Q: What does r²SCAN+SOC give for BiCsSTe [R3m]?
A: The formation energy is -0.7 eV/atom.

Q: What does DFT (PBEsol) give for TiNb3Mo2C3 [P3m1]?
A: The formation energy is -0.5 eV/atom.

Task: estimate the DFT (PBEsol) result for HfNV$_{2}$ [P4/nmm].
Answer: formation energy -0.9 eV/atom

Q: What does AM05 give for AgHfTa [P4/nmm]?
A: The formation energy is -0.1 eV/atom.

Task: estimate the hybrid DFT (HSE06) result for In$_{2}$N$_{5}$Sc$_{2}$Y [I4/mmm].
Answer: formation energy -1.0 eV/atom

Q: What does MACE-MPA-0 (machine-learned potential) give for BeCuAgSnTe4 [I-4]?
A: The formation energy is -0.2 eV/atom.

Q: What does hybrid DFT (HSE06) give for AuCa$_{2}$Mg$_{3}$ [R-3m] (remark: doubtful: it includes the strain energy of another functional's geometry)?
A: The formation energy is -0.3 eV/atom.

Q: What does revTPSS give for HfN$_{2}$Zn [R-3m]?
A: The formation energy is -0.9 eV/atom.